Relaxed structures from a DFT study of a Ge vacancy near the interface of SiO2 on Si0.75Ge0.25(110) strained to Si

They can include metastable forms and reference structures, such as a clean host or a free molecule. Learned potentials proposed many of the starting structures, and made any amorphous part.

A periodic cell (Ge23H6O73Si128, charge +2), relaxed in r2SCAN:
230
Lattice="10.8886 0 0 0 11.5491 0 -0.1192 0.8476 31.2664" pbc="T T T"
Si 1.496 4.072 0.54
Si 1.498 0.313 0.609
Si 7.934 2.143 0.631
Si 7.961 6.068 0.641
Si 1.459 7.888 0.632
Si 2.854 6.012 0.67
Si 2.726 9.864 0.702
Si 6.621 0.205 0.849
Si 2.904 2.189 0.78
Si 6.682 4.122 0.836
Si 6.702 8.03 0.843
Si 8.073 9.927 0.791
Si 0.004 0.275 2.5
Si 9.49 2.18 2.458
Si 0.013 4.094 2.456
Si 9.49 6.007 2.473
Ge 0.013 7.928 2.559
Si 9.531 9.905 2.616
Si 4.02 6.031 2.709
Si 3.978 9.887 2.698
Si 5.344 0.221 2.788
Si 4.045 2.165 2.797
Ge 5.404 4.1 2.81
Ge 5.392 7.971 2.802
Si 1.232 0.245 4.538
Si 8.154 2.159 4.463
Si 1.278 4.134 4.486
Si 8.197 6.013 4.499
Si 6.774 0.26 4.623
Si 2.664 6.015 4.6
Si 1.291 7.918 4.599
Ge 2.642 9.866 4.647
Ge 8.182 9.871 4.603
Ge 2.61 2.166 4.652
Si 6.849 4.105 4.666
Si 6.813 7.923 4.684
Si 10.85 0.204 6.513
Ge 9.46 2.136 6.479
Ge -0.022 4.105 6.496
Si 4.069 6.011 6.506
Si 9.495 6.056 6.471
Si 10.859 7.941 6.545
Si 5.448 0.218 6.57
Ge 4.064 2.175 6.601
Si 5.459 4.107 6.557
Si 5.423 7.935 6.586
Si 4.066 9.869 6.583
Si 9.506 9.856 6.583
Ge 8.111 6.017 8.422
Ge 1.329 0.236 8.487
Si 8.122 2.14 8.471
Si 2.701 2.175 8.55
Si 1.319 4.063 8.492
Si 6.77 4.058 8.491
Ge 2.705 6.004 8.47
Si 1.332 7.957 8.472
Si 6.742 7.973 8.541
Si 2.724 9.834 8.531
Si 8.144 9.857 8.508
Si 6.782 11.773 8.499
Si 9.451 2.133 10.417
Si -0.037 4.026 10.421
Si 4.079 6.04 10.415
Ge 9.528 6.017 10.403
Si -0.007 7.968 10.418
Si 9.507 9.863 10.432
Si 4.014 2.152 10.489
Ge 5.414 4.077 10.453
Si 5.424 7.945 10.498
Si 4.024 9.824 10.505
Ge 5.41 11.755 10.465
Si 10.846 11.78 10.465
Si 1.311 4.048 12.348
Ge 2.679 6 12.325
Si 2.683 2.14 12.419
Si 8.084 2.115 12.359
Si 6.766 4.051 12.42
Ge 8.104 6.019 12.377
Si 1.333 7.968 12.371
Ge 8.173 9.84 12.419
Si 1.336 11.767 12.386
Si 6.723 7.968 12.478
Si 2.695 9.855 12.467
Si 6.722 11.747 12.468
Si 10.829 7.908 14.229
Si 4.054 2.12 14.336
Ge 9.492 2.164 14.266
Si 0.002 4.081 14.287
Ge 4.108 6.036 14.291
Si 9.541 6.008 14.308
Si 5.432 4.016 14.354
Si 5.4 8.011 14.448
Si 9.522 9.828 14.434
Si 5.319 11.7 14.397
Ge 0.027 11.757 14.386
Si 3.851 9.783 14.545
Si 1.467 4.032 16.126
Si 2.74 5.946 16.186
Ge 8.124 6.079 16.204
Si 2.834 2.101 16.323
Ge 8.186 2.153 16.286
Si 6.79 4.099 16.252
Si 8.094 9.886 16.299
Si 6.731 11.784 16.263
Si 6.691 8.008 16.433
Si 1.308 11.82 16.413
Si 2.374 9.693 16.634
Si 9.733 6.081 17.939
Si 0.241 4.211 18.049
Si 0.176 8.212 18.006
Si 9.642 2.412 18.19
Si 5.502 4.17 18.201
Si 3.992 6.013 18.151
Si 9.475 10.008 18.175
Si 5.427 11.748 18.212
Si 4.181 2.203 18.277
Si -0.061 11.906 18.339
Si 5.276 7.943 18.412
Si 3.899 9.935 18.453
O 8.609 2.956 19.344
O 8.804 5.715 19.272
H 3.25 2.199 19.444
O 1.072 4.315 19.476
O 6.473 4.425 19.509
O 3.146 5.92 19.543
O 6.444 11.6 19.487
O 8.578 10.023 19.562
O 0.874 11.649 19.665
O 6.064 7.637 19.834
Si 8.055 4.392 19.877
O 3.116 10.28 19.864
Si 1.924 5.335 20.42
Si 0.339 7.975 20.369
Si 7.464 10.796 20.454
Si 1.742 10.689 20.652
H 9.808 7.907 20.769
O 1.031 6.596 20.887
O 0.989 9.306 21.026
O 6.688 9.676 21.311
O 8.34 4.378 21.43
Si 6.099 8.171 21.366
O 8.103 11.889 21.452
O 2.477 4.55 21.697
O 4.614 8.248 22.014
O 1.939 11.488 22.018
O 6.976 7.211 22.345
O 4.958 4.025 22.534
O 3.116 2.13 22.582
Si 3.369 3.721 22.741
Si 7.725 0.877 22.94
O 6.667 2.091 22.896
Si 8.764 4.708 22.936
O 9.231 6.263 23.075
Si 2.103 1.029 23.202
O 9.976 3.77 23.411
Si 6.114 3.464 23.543
Si 8.097 7.334 23.535
Si 4.425 8.385 23.624
O 9.07 1.308 23.692
O 0.74 1.766 23.659
O 8.389 8.931 23.673
O 7.01 11.238 23.738
O 7.388 4.441 23.768
O 3.17 9.314 23.986
Si 10.215 2.342 24.148
O 4.126 6.903 24.224
O 5.793 9.006 24.248
O 2.968 4.08 24.275
Si 7.202 9.797 24.405
O 2.707 11.825 24.504
H 0.342 9.298 24.88
O 0.78 10.152 24.873
O 5.384 3.282 24.989
Si 2.383 10.31 24.999
O 7.811 6.903 25.087
Si 3.951 3.813 25.548
O 10.09 2.566 25.753
Si 3.634 6.706 25.76
O 2.025 6.933 25.872
O 7.565 10.028 25.961
O 10.3 7.172 26.123
O 9.056 4.909 26.338
O 4.069 5.244 26.305
Si 8.816 6.508 26.299
H 6.576 0.77 26.531
O 3.323 2.697 26.518
O 2.877 10.043 26.524
O 4.382 7.859 26.597
Si 9.454 3.461 26.94
Si 0.815 7.046 26.933
Si 6.738 10.951 27.021
Si 4.068 9.278 27.308
O 5.312 10.272 27.268
O 8.127 2.814 27.623
O 8.161 7.065 27.665
O 1.397 1.327 27.775
Si 2.674 2.301 27.929
O 0.857 5.799 27.935
O 1.02 8.34 27.868
O 10.485 3.59 28.186
O 7.491 10.947 28.453
O 9.887 12.064 28.554
O 2.188 3.652 28.692
O 9.69 9.461 28.712
Si 0.793 4.465 28.814
O 3.744 1.5 28.85
O 3.827 8.865 28.865
Si 0.564 12.146 28.946
Si 7.465 3.363 28.993
O 7.407 4.963 28.957
Si 7.437 6.563 29.007
Si 0.367 9.206 29.043
O 5.941 2.856 29.098
O 5.925 7.144 29.097
O 1.128 10.636 29.136
Si 8.947 10.852 29.088
Si 4.806 2.072 29.919
Si 4.755 7.974 29.851
O 8.319 2.904 30.314
O 8.319 7.002 30.315
O 0.692 1.352 30.384
O 0.543 4.823 30.379
O 0.489 8.515 30.504
O 3.784 6.952 30.661
O 8.871 10.93 30.704
O 5.51 0.902 30.791
H 3.57 10.739 30.845
O 4.005 3.054 30.932
O 5.491 8.985 30.881
H 5.582 5.011 30.993

A periodic cell (Ge23H6O73Si128, charge +2), relaxed in r2SCAN:
230
Lattice="10.8886 0 0 0 11.5491 0 -0.1192 0.8476 31.2664" pbc="T T T"
Si 1.489 4.076 0.533
Si 1.498 0.321 0.611
Si 7.937 2.147 0.618
Si 7.961 6.077 0.634
Si 1.458 7.895 0.633
Si 2.851 6.014 0.669
Si 2.727 9.87 0.705
Si 6.612 0.215 0.835
Si 2.904 2.196 0.777
Si 6.683 4.128 0.829
Si 6.696 8.037 0.843
Si 8.069 9.935 0.789
Si 0.007 0.271 2.504
Si 9.488 2.178 2.454
Si 0.016 4.089 2.454
Si 9.49 6.007 2.47
Ge 0.015 7.926 2.564
Si 9.526 9.906 2.619
Si 4.023 6.029 2.704
Si 3.979 9.889 2.701
Si 5.35 0.219 2.787
Si 4.046 2.167 2.795
Ge 5.417 4.095 2.81
Ge 5.397 7.967 2.809
Si 1.236 0.239 4.542
Si 8.166 2.145 4.465
Si 1.282 4.126 4.486
Si 8.21 6.002 4.503
Si 6.78 0.253 4.626
Si 2.676 6.001 4.6
Si 1.295 7.912 4.605
Ge 8.194 9.858 4.617
Ge 2.623 2.152 4.66
Si 6.857 4.098 4.669
Si 6.819 7.914 4.69
Ge 2.655 9.853 4.66
Si -0.019 0.179 6.527
Ge 9.472 2.121 6.484
Ge -0.003 4.083 6.507
Si 4.078 5.995 6.506
Si 9.506 6.041 6.475
Si 5.466 0.194 6.583
Ge 4.075 2.156 6.61
Si 5.475 4.083 6.565
Si -0.008 7.918 6.566
Si 5.44 7.913 6.6
Si 9.518 9.84 6.6
Si 4.077 9.852 6.596
Ge 8.142 5.987 8.438
Si 8.146 2.104 8.485
Si 1.338 4.036 8.506
Si 6.791 4.035 8.493
Ge 2.729 5.973 8.477
Si 1.344 7.933 8.501
Si 8.172 9.823 8.54
Si 6.799 11.743 8.514
Ge 1.344 11.76 8.507
Si 2.727 2.141 8.57
Si 6.761 7.95 8.551
Si 2.746 9.801 8.551
Si 9.472 2.097 10.435
Si -0.015 3.989 10.439
Si 4.12 6.006 10.403
Ge 9.546 5.987 10.42
Si 4.05 2.108 10.506
Ge 5.453 4.03 10.465
Si 0.031 7.925 10.469
Si 5.462 7.911 10.521
Si 4.04 9.787 10.528
Si 9.528 9.819 10.472
Si -0.02 11.733 10.491
Ge 5.453 11.697 10.502
Ge 2.729 5.953 12.306
Si 2.706 2.096 12.43
Si 8.097 2.065 12.367
Si 1.337 4.012 12.361
Si 6.795 4.026 12.434
Ge 8.152 5.985 12.416
Si 1.356 7.899 12.418
Si 1.36 11.725 12.415
Si 6.753 7.935 12.506
Si 2.711 9.794 12.497
Ge 8.281 9.754 12.526
Si 6.78 11.671 12.506
Si 4.08 2.099 14.343
Ge 9.501 2.085 14.27
Si 0 3.997 14.295
Si 5.433 4.01 14.339
Ge 4.091 6.003 14.31
Si 9.608 5.967 14.307
Ge 0.049 11.676 14.425
Si 5.339 11.671 14.411
Si 0.32 7.655 14.53
Si 5.399 7.977 14.463
Si 9.71 9.63 14.526
Si 3.853 9.77 14.588
Si 2.431 6.205 15.99
Si 1.476 4.08 16.116
Si 6.795 4.104 16.227
Ge 8.153 6.066 16.187
Ge 8.183 2.145 16.284
Si 2.84 2.159 16.318
Si 8.151 9.849 16.298
Si 6.772 11.752 16.259
Si 6.71 7.999 16.437
Si 1.312 11.892 16.446
Si 2.363 9.772 16.697
Si 9.744 6.134 17.941
Si 0.226 4.239 18.04
Si 3.838 6.138 17.988
Si 5.423 4.284 18.113
Si 0.176 8.274 18.061
Si 9.605 2.463 18.205
Si 9.472 10.034 18.205
Si 5.453 11.799 18.206
Si 4.206 2.261 18.252
Si 5.234 7.983 18.383
Si 10.804 11.952 18.368
Si 3.915 10.012 18.471
O 8.52 3.048 19.296
O 8.8 5.796 19.274
H 3.28 2.23 19.423
O 6.409 4.594 19.407
O 3.044 6.001 19.414
O 1.036 4.327 19.484
O 6.458 11.669 19.494
O 8.563 10.047 19.582
O 0.859 11.666 19.684
Si 7.978 4.493 19.827
O 5.979 7.643 19.824
O 3.138 10.348 19.89
Si 1.904 5.379 20.376
Si 0.336 8.017 20.411
Si 7.446 10.826 20.459
Si 1.751 10.724 20.668
O 1.01 6.617 20.904
H 9.818 7.973 20.854
O 1.032 9.329 21.063
Si 6.049 8.198 21.346
O 6.639 9.703 21.285
O 8.209 4.446 21.396
O 8.094 11.898 21.473
O 2.537 4.608 21.628
O 4.574 8.29 22.016
O 1.933 11.529 22.033
O 6.934 7.246 22.33
O 4.97 4.052 22.521
O 3.108 2.178 22.567
Si 3.377 3.769 22.704
O 6.665 2.112 22.911
Si 8.712 4.736 22.887
Si 7.716 0.893 22.955
O 9.194 6.286 23.046
Si 2.099 1.082 23.201
O 9.926 3.776 23.322
Si 6.106 3.486 23.544
Si 8.066 7.361 23.509
O 0.734 1.823 23.646
Si 4.399 8.425 23.625
O 9.067 1.311 23.706
O 8.364 8.958 23.653
O 7.375 4.465 23.779
O 6.986 11.263 23.755
O 3.153 9.362 24
Si 10.195 2.382 24.113
O 2.961 4.136 24.236
O 4.098 6.943 24.22
O 5.771 9.032 24.256
Si 7.184 9.816 24.404
O 2.699 11.884 24.513
H 0.35 9.35 24.805
O 0.772 10.206 24.903
O 5.359 3.309 24.984
Si 2.376 10.369 25.008
O 7.792 6.939 25.07
Si 3.923 3.85 25.521
O 10.082 2.637 25.716
Si 3.604 6.736 25.751
O 1.994 6.954 25.858
O 7.559 10.035 25.961
O 10.276 7.213 26.127
O 9.032 4.953 26.337
O 4.041 5.274 26.293
Si 8.791 6.55 26.286
H 6.569 0.778 26.536
O 3.281 2.735 26.487
O 2.879 10.103 26.534
O 4.342 7.885 26.603
Si 9.444 3.503 26.918
Si 0.794 7.079 26.926
Si 6.736 10.958 27.023
Si 4.051 9.308 27.313
O 5.316 10.275 27.289
O 8.125 2.842 27.609
O 8.129 7.101 27.653
O 1.388 1.352 27.776
Si 2.662 2.335 27.909
O 0.838 5.838 27.94
O 1.023 8.371 27.86
O 10.478 3.62 28.167
O 7.493 10.96 28.456
O 9.885 12.083 28.561
O 2.178 3.682 28.682
O 9.693 9.478 28.718
O 3.746 1.538 28.821
Si 0.782 4.493 28.802
O 3.811 8.89 28.872
Si 0.563 12.167 28.948
Si 7.47 3.385 28.983
O 7.412 4.986 28.96
Si 7.424 6.587 28.997
Si 0.372 9.228 29.041
O 5.946 2.88 29.099
O 5.907 7.155 29.096
O 1.129 10.659 29.144
Si 8.947 10.867 29.09
Si 4.741 7.99 29.847
Si 4.802 2.093 29.902
O 8.324 2.919 30.304
O 8.306 7.03 30.307
O 0.691 1.369 30.389
O 0.534 4.833 30.374
O 0.496 8.527 30.5
O 3.772 6.963 30.656
O 8.871 10.944 30.708
O 5.499 0.917 30.777
O 3.999 3.065 30.925
O 5.481 8.99 30.887
H 3.575 10.751 30.852
H 5.577 5.016 30.991

A periodic cell (Ge23H6O73Si128, charge +3, net moment 1 μB), relaxed in r2SCAN:
230
Lattice="10.8886 0 0 0 11.5491 0 -0.1192 0.8476 31.2664" pbc="T T T"
Si 1.499 4.092 0.51
Si 1.496 0.326 0.587
Si 7.951 2.15 0.595
Si 7.98 6.078 0.608
Si 1.466 7.902 0.634
Si 2.914 2.202 0.743
Si 2.873 6.024 0.653
Si 2.739 9.876 0.678
Si 6.621 0.223 0.825
Si 6.693 4.137 0.81
Si 6.708 8.044 0.827
Si 8.083 9.939 0.784
Si 9.502 2.2 2.43
Si 0.036 4.106 2.436
Si 0.027 0.289 2.49
Si 9.503 6.026 2.453
Ge 0.032 7.939 2.564
Si 9.543 9.928 2.607
Si 4.038 6.048 2.69
Si 3.988 9.907 2.673
Si 5.36 0.234 2.772
Si 4.048 2.188 2.769
Ge 5.434 4.104 2.793
Ge 5.416 7.979 2.794
Si 8.182 2.172 4.439
Si 1.252 0.267 4.524
Si 1.296 4.156 4.468
Si 8.227 6.025 4.485
Si 6.793 0.284 4.607
Ge 2.641 2.177 4.643
Si 2.694 6.025 4.587
Si 1.309 7.939 4.6
Ge 2.673 9.875 4.634
Ge 8.211 9.884 4.6
Si 6.869 4.127 4.657
Si 6.835 7.943 4.674
Si -0.005 0.214 6.504
Ge 9.485 2.161 6.459
Ge 0.013 4.117 6.487
Si 4.095 6.033 6.494
Si 9.52 6.077 6.462
Si 5.485 0.231 6.561
Ge 4.094 2.195 6.591
Si 5.493 4.12 6.554
Si 5.459 7.947 6.58
Si 0.006 7.951 6.559
Si 4.096 9.889 6.564
Si 9.532 9.878 6.584
Ge 8.161 6.031 8.428
Si 6.818 0.245 8.49
Ge 1.359 0.259 8.479
Si 2.742 2.188 8.545
Si 8.162 2.156 8.459
Si 1.358 4.089 8.485
Si 6.805 4.085 8.487
Ge 2.746 6.022 8.462
Si 1.359 7.979 8.495
Si 6.777 7.992 8.531
Si 2.761 9.849 8.507
Si 8.185 9.867 8.52
Si 9.502 2.171 10.397
Si 0.012 4.055 10.416
Ge 9.567 6.043 10.416
Si 4.122 6.062 10.403
Si 9.543 9.873 10.45
Si 4.061 2.173 10.483
Ge 5.466 4.095 10.459
Si 0.048 7.984 10.464
Si 5.474 7.96 10.492
Si 4.063 9.844 10.47
Si -0.015 11.794 10.452
Ge 5.467 11.765 10.47
Si 8.137 2.166 12.325
Ge 2.726 6.026 12.306
Si 2.705 2.167 12.396
Si 1.34 4.085 12.358
Si 6.801 4.097 12.437
Ge 8.183 6.043 12.418
Si 1.36 7.973 12.437
Si 2.721 9.877 12.407
Si 1.365 11.795 12.369
Si 6.847 11.776 12.434
Si 6.777 7.976 12.465
Ge 8.276 9.817 12.485
Si 4.066 2.174 14.311
Ge 9.507 2.178 14.252
Si 0.004 4.088 14.295
Si 5.417 4.081 14.343
Ge 4.065 6.074 14.327
Si 5.452 11.831 14.336
Si 9.599 6.044 14.354
Si 5.44 8.01 14.416
Si 4.06 9.915 14.356
Ge 0.022 11.751 14.351
Si 0.266 7.8 14.525
Si 9.669 9.725 14.496
Si 2.471 6.245 16.079
Si 1.401 4.155 16.175
Ge 8.103 6.058 16.214
Si 6.804 11.81 16.245
Si 2.789 2.222 16.27
Ge 8.2 2.204 16.279
Si 6.734 4.115 16.265
Si 8.129 9.878 16.278
Si 6.704 8.02 16.408
Si 2.845 10.198 16.366
Si 1.273 11.926 16.37
Si 0.159 4.217 18.13
Si 9.513 5.98 18.096
Si 3.822 6.132 18.076
Si 4.097 2.229 18.22
Si 9.597 2.378 18.237
Si 5.345 4.216 18.173
Si 9.394 9.995 18.221
Si 5.462 11.851 18.177
Si 10.807 11.857 18.343
Si 5.26 7.96 18.357
Si 10.612 8.008 18.436
Si 3.976 9.993 18.399
O 8.46 2.839 19.338
H 3.173 2.171 19.391
O 8.557 5.574 19.376
O 1.012 4.35 19.541
O 6.267 4.305 19.539
O 2.966 6.085 19.469
O 6.367 11.724 19.53
O 8.471 10.13 19.573
O 0.844 11.596 19.667
O 6.008 7.658 19.795
O 3.14 10.349 19.759
Si 7.842 4.227 19.936
Si 1.887 5.381 20.454
Si 7.365 10.87 20.487
Si 1.791 10.685 20.628
Si 0.261 7.961 20.705
O 1.158 9.266 21.045
O 0.981 6.553 21.097
Si 6.048 8.184 21.334
O 6.579 9.713 21.285
O 8.129 4.18 21.493
H 9.897 8.072 21.466
O 8.028 11.918 21.506
O 2.603 4.568 21.626
O 4.571 8.221 22.001
O 2.012 11.513 21.969
O 6.954 7.217 22.278
O 3.133 2.155 22.585
O 5.001 4.025 22.597
Si 3.405 3.741 22.739
Si 8.696 4.613 22.935
Si 7.697 0.847 23.024
O 6.618 2.035 23.045
O 9.16 6.172 22.992
Si 2.127 1.036 23.177
O 9.953 3.709 23.355
Si 8.076 7.287 23.471
O 0.739 1.736 23.62
Si 6.101 3.436 23.646
Si 4.41 8.359 23.614
O 8.39 8.881 23.634
O 9.065 1.257 23.747
O 7.009 11.175 23.789
O 7.396 4.379 23.886
O 3.179 9.312 23.991
Si 10.22 2.308 24.133
O 4.1 6.883 24.222
O 5.798 8.938 24.229
O 2.95 4.112 24.258
Si 7.209 9.718 24.409
O 2.715 11.825 24.483
O 0.773 10.161 24.828
H 0.331 9.311 24.871
O 7.812 6.874 25.037
Si 2.375 10.316 24.98
O 5.336 3.293 25.074
Si 3.887 3.836 25.563
O 10.126 2.579 25.737
Si 3.599 6.72 25.757
O 1.995 6.973 25.848
O 7.572 9.917 25.973
O 10.283 7.201 26.114
O 9.084 4.92 26.325
O 3.995 5.261 26.334
Si 8.808 6.511 26.263
H 6.693 0.724 26.487
O 3.227 2.717 26.507
O 2.839 10.053 26.518
O 4.356 7.873 26.59
Si 9.468 3.466 26.914
Si 0.796 7.055 26.919
Si 6.76 10.902 26.99
O 5.288 10.31 27.196
Si 4.053 9.305 27.279
O 8.129 2.827 27.587
O 8.133 7.065 27.623
O 1.371 1.315 27.788
Si 2.639 2.3 27.933
O 0.857 5.783 27.894
O 1.014 8.323 27.889
O 10.474 3.586 28.186
O 7.466 10.879 28.452
O 9.859 12.038 28.535
O 2.165 3.637 28.731
O 9.678 9.431 28.731
O 3.736 1.507 28.833
Si 0.78 4.471 28.8
O 3.843 8.913 28.85
Si 0.531 12.133 28.946
Si 7.469 3.371 28.956
O 7.399 4.972 28.95
Si 7.429 6.573 28.973
O 5.949 2.853 29.068
O 5.92 7.159 29.079
Si 0.356 9.192 29.055
Si 8.927 10.824 29.077
O 1.104 10.628 29.158
Si 4.759 8.002 29.823
Si 4.811 2.075 29.886
O 8.324 2.914 30.282
O 8.314 7.022 30.282
O 0.647 1.342 30.386
O 0.528 4.86 30.364
O 0.486 8.504 30.522
O 3.78 6.985 30.635
O 8.865 10.941 30.695
O 5.515 0.907 30.769
H 3.581 10.76 30.819
O 4.027 3.062 30.913
O 5.499 8.996 30.871
H 5.582 5.021 30.977

A periodic cell (Ge23H6O73Si128, charge +4), relaxed in r2SCAN:
230
Lattice="10.8886 0 0 0 11.5491 0 -0.1192 0.8476 31.2664" pbc="T T T"
Si 1.485 4.082 0.522
Si 1.49 0.328 0.582
Si 7.943 2.15 0.618
Si 7.966 6.078 0.629
Si 1.448 7.902 0.618
Si 2.862 6.014 0.658
Si 2.732 9.871 0.68
Si 6.607 0.224 0.848
Si 2.913 2.197 0.763
Si 6.671 4.14 0.822
Si 6.689 8.057 0.827
Si 8.085 9.945 0.773
Si 0.019 4.104 2.444
Si 0.014 0.286 2.485
Si 9.482 2.201 2.45
Si 9.481 6.028 2.47
Ge 0.02 7.934 2.556
Si 9.526 9.928 2.606
Si 4.01 6.054 2.703
Si 3.96 9.908 2.686
Si 5.342 0.227 2.789
Si 4.029 2.189 2.791
Ge 5.415 4.104 2.804
Ge 5.399 7.98 2.797
Si 1.224 0.266 4.528
Si 8.153 2.171 4.452
Si 1.27 4.157 4.477
Si 8.198 6.027 4.495
Si 6.767 0.284 4.623
Si 2.669 6.024 4.601
Si 1.283 7.939 4.599
Ge 2.647 9.874 4.648
Ge 8.184 9.882 4.594
Ge 2.613 2.174 4.656
Si 6.841 4.13 4.671
Si 6.806 7.945 4.684
Si 10.848 0.217 6.505
Ge 9.45 2.161 6.473
Ge -0.024 4.119 6.489
Si 4.064 6.033 6.512
Si 9.487 6.077 6.468
Si 10.855 7.954 6.548
Si 5.447 0.234 6.571
Ge 4.059 2.197 6.605
Si 5.456 4.122 6.564
Si 5.422 7.951 6.588
Si 4.063 9.89 6.584
Si 9.497 9.88 6.579
Ge 8.111 6.034 8.424
Si 6.775 0.249 8.5
Ge 1.321 0.26 8.482
Si 8.118 2.16 8.471
Si 1.311 4.088 8.488
Si 6.763 4.083 8.499
Ge 2.701 6.022 8.476
Si 1.325 7.981 8.476
Si 6.737 7.993 8.541
Si 2.72 9.856 8.526
Si 8.138 9.874 8.504
Si 2.694 2.195 8.551
Si 9.448 2.157 10.415
Si 10.848 4.047 10.417
Ge 9.522 6.037 10.405
Si 4.067 6.067 10.425
Si -0.018 7.99 10.417
Si 9.499 9.89 10.427
Si 4.003 2.18 10.491
Ge 5.408 4.099 10.465
Si 5.418 7.967 10.497
Si 4.016 9.848 10.5
Ge 5.4 11.78 10.462
Si 10.841 11.802 10.458
Si 1.303 4.066 12.344
Ge 2.662 6.018 12.339
Si 8.088 2.146 12.357
Si 2.677 2.159 12.424
Si 6.759 4.072 12.431
Ge 8.096 6.044 12.375
Si 1.327 8 12.376
Ge 8.149 9.872 12.397
Si 1.329 11.791 12.379
Si 6.713 7.99 12.476
Si 2.692 9.886 12.46
Si 6.712 11.79 12.46
Si 10.672 7.975 14.115
Si 4.045 2.142 14.345
Ge 9.485 2.196 14.271
Si 0 4.108 14.281
Si 9.508 6.012 14.33
Ge 4.107 6.061 14.293
Si 5.428 4.03 14.371
Si 5.402 8.033 14.45
Si 9.465 9.912 14.432
Si 5.331 11.737 14.393
Ge 0.027 11.798 14.379
Si 3.876 9.821 14.519
Si 1.431 4.029 16.144
Si 2.854 5.819 16.249
Ge 8.096 6.082 16.223
Si 2.835 2.119 16.341
Ge 8.188 2.168 16.295
Si 6.775 4.098 16.279
Si 8.068 9.907 16.313
Si 6.72 11.811 16.272
Si 6.681 8.02 16.438
Si 1.299 11.843 16.413
Si 2.469 9.78 16.579
Si 9.698 6.053 17.959
Si 0.135 8.157 18
Si 0.229 4.205 18.082
Si 9.637 2.398 18.208
Si 4.028 6.006 18.226
Si 9.475 10.005 18.173
Si 5.433 11.763 18.231
Si 4.159 2.2 18.313
Si 5.51 4.145 18.251
Si -0.06 11.901 18.348
Si 5.288 7.957 18.43
Si 3.915 9.942 18.466
O 8.592 2.931 19.348
O 8.765 5.693 19.28
H 3.219 2.197 19.47
O 1.083 4.323 19.486
O 6.472 11.611 19.48
O 6.464 4.386 19.565
O 3.156 5.925 19.59
O 8.588 10.019 19.561
O 0.88 11.655 19.664
O 6.09 7.652 19.835
Si 8.052 4.362 19.912
O 3.106 10.275 19.855
Si 0.351 7.961 20.371
Si 1.927 5.328 20.456
Si 7.481 10.803 20.462
H 9.801 7.896 20.702
Si 1.74 10.692 20.658
O 1.03 6.592 20.909
O 0.976 9.307 21.004
O 6.693 9.689 21.309
O 8.396 4.347 21.448
Si 6.111 8.181 21.376
O 8.125 11.897 21.449
O 2.472 4.534 21.721
O 4.62 8.249 22.006
O 1.942 11.484 22.02
O 6.99 7.217 22.341
O 4.967 4.027 22.54
O 3.136 2.119 22.583
Si 3.383 3.709 22.758
Si 7.743 0.889 22.94
O 6.684 2.101 22.889
Si 8.79 4.712 22.957
O 9.244 6.274 23.071
Si 2.116 1.027 23.208
O 10.005 3.789 23.448
Si 6.13 3.47 23.545
Si 8.107 7.34 23.537
Si 4.428 8.386 23.619
O 9.089 1.323 23.684
O 0.759 1.771 23.661
O 8.395 8.937 23.676
O 7.027 11.248 23.734
O 7.401 4.452 23.766
O 3.165 9.306 23.976
Si 10.235 2.346 24.156
O 4.141 6.904 24.221
O 5.795 9.018 24.235
O 2.981 4.068 24.289
Si 7.205 9.806 24.402
O 2.716 11.817 24.506
H 0.337 9.298 24.831
O 0.776 10.151 24.861
O 5.406 3.287 24.995
Si 2.379 10.302 24.989
O 7.817 6.903 25.086
Si 3.975 3.816 25.556
O 10.103 2.552 25.765
Si 3.651 6.709 25.758
O 2.043 6.941 25.875
O 7.551 10.035 25.963
O 10.31 7.164 26.113
O 9.06 4.906 26.337
O 4.086 5.25 26.31
Si 8.826 6.505 26.29
H 6.557 0.783 26.52
O 3.354 2.7 26.533
O 2.867 10.033 26.517
O 4.4 7.865 26.595
Si 9.461 3.458 26.934
Si 0.824 7.046 26.922
Si 6.722 10.965 27.012
Si 4.065 9.282 27.296
O 5.3 10.287 27.285
O 8.129 2.82 27.622
O 8.175 7.064 27.66
O 1.409 1.323 27.763
Si 2.682 2.301 27.926
O 0.872 5.798 27.929
O 1.007 8.338 27.869
O 10.485 3.588 28.189
O 7.48 10.97 28.448
O 9.889 12.072 28.53
O 2.189 3.643 28.706
O 9.675 9.469 28.727
Si 0.797 4.464 28.799
O 3.74 1.498 28.865
O 3.814 8.864 28.857
Si 0.565 12.147 28.923
Si 7.472 3.373 28.985
O 7.414 4.973 28.985
Si 7.442 6.574 28.994
Si 0.355 9.208 29.033
O 5.95 2.861 29.105
O 5.928 7.149 29.093
O 1.119 10.636 29.144
Si 8.939 10.872 29.067
Si 4.753 7.98 29.828
Si 4.811 2.076 29.911
O 8.327 2.914 30.313
O 8.313 7.034 30.312
O 0.683 1.355 30.368
O 0.538 4.827 30.371
O 0.481 8.512 30.502
O 3.79 6.961 30.661
O 8.864 10.979 30.69
O 5.506 0.903 30.795
H 3.583 10.763 30.831
O 4.025 3.066 30.938
O 5.485 8.99 30.871
H 5.568 5.012 30.984
